Computed values

[PET-OMat-S (machine-learned potential)] perovskite ZnGeO3 (Pnma, #62), substitutional Mg impurity at the Ge site, site fraction 1/8: substitution energy = 0.59 eV
[WC] Pt4Se3S (Pm-3m) (remark: doubtful: it includes the strain energy of another functional's geometry): mixing energy relative to PtS and PtSe in the Fm-3m structure = 24.98 meV/atom
[r2SCAN] Ta4W5 (P-3m1, #164): electronic density of states near the Fermi level (within about 0.2 eV) = 0.655 states/eV per atom
[PBEsol] Bi2WO6 (Aea2, #41): theoretical widest DOS gap near the Fermi level EF = 1.968 eV, theoretical energy of the lowest unoccupied state relative to the highest occupied state = 1.968 eV
[r2SCAN] (100)-oriented Ca2Ni2GaC surface (Immm, #71), slab thickness = 8.0 Å: electronic density of states near the Fermi level (within about 0.2 eV) = 0.686 states/eV per atom
[MACE-MPA-0 (machine-learned potential)] LaY3AgAu (I4/mmm, #139): incompressibility = 48 GPa
[WC] (001)-oriented Ag2SO3 surface (P2_1/c, #14), slab thickness = 4.7 Å: electron affinity (EA) = 3.23 eV
[HISS] C40 VSi2 (P6_222, #180): theoretical bandgap = 0.00 eV [lab value: band gap 0 eV (a metal, no gap)]
[r2SCAN+D3(BJ)] (010)-oriented MgBe2Te3 surface (Cc, #9), slab thickness = 12.6 Å: ionisation energy = 5.52 eV
[r2SCAN] Sc2CuGe2 (C2/m), W substituting for Sc (15-fold site), 1 in 12: electronic density of states near the Fermi level (within about 0.4 eV) = 0.457 states/eV per atom
[r2SCAN] Li5AlS4 (P2_1/m, #11), neutral Al self-interstitial, calculated in a cell of 40 atoms: maximum change in position of a host atom = 1.236 angstrom
[HSE06] (11-20)-oriented HgZn3S4 surface (P3m1, #156), slab thickness = 7.7 Å: theoretical minimum vertical band gap = 2.882 eV
[PBEsol] BaSrBi4S12 (C2/m, #12): formation energy = -0.32 eV per atom
[r2SCAN+D3(BJ)] Mg2TiRh4In (P4/mmm, #123), substitutional Ga impurity at the In site, site fraction 1/4: electronic density of states near the Fermi level (within about 0.4 eV) = 0.254 states/eV per atom
[r2SCAN] Y3GaO (Cmcm, #63): incompressibility = 83 GPa
[mBEEF] Zr2AgAl (I4/mmm), (100) surface, 4.3 Å film: electronic density of states near the Fermi level (within about 0.2 eV) = 1.674 states/eV per atom
[LDA] In3PAs2 (P3m1), neutral In vacancy (site 6 of 6), 48-atom cell, from the pure elements (remark: doubtful: it includes the strain energy of another functional's geometry): defect formation enthalpy ΔHf = 3.41 eV
[PBEsol] CaRu2GeAs (I4mm), (100) surface, 8.4 Å film: γ_surf = 1.81 J/m²
[MACE-MPA-0 (machine-learned potential)] hexagonal close-packed Ru, Gd on a lattice site, site fraction 1/36: substitution energy = 1.72 eV
[HSE03] (11-20)-oriented Pb4SnS4Te surface (R3m, #160), slab thickness = 8.5 Å: ionisation energy = 4.62 eV
[r2SCAN+SOC] VW2Si6 (C222, #21): electronic density of states near the Fermi level (within about 0.4 eV) = 0.263 states/eV per atom
[rev-vdW-DF2] NbWTe4 (P-3m1, #164) (remark: doubtful: a reported test of magnetic order or of stability may not show what is said of it): electronic density of states near the Fermi level (within about 0.4 eV) = 0.489 states/eV per atom
[PET-MAD-S 1.6 (machine-learned potential)] MgRh6SiAs3 (P-6m2, #187), neutral antisite Mg on the As sublattice, 33-atom simulation cell, with respect to the elemental phases: defect formation enthalpy ΔHf = 1.15 eV
[PBEsol] SnSi3C2Ge2 (P3m1): electronic density of states near the Fermi level (within about 0.4 eV) = 0.144 states/eV per atom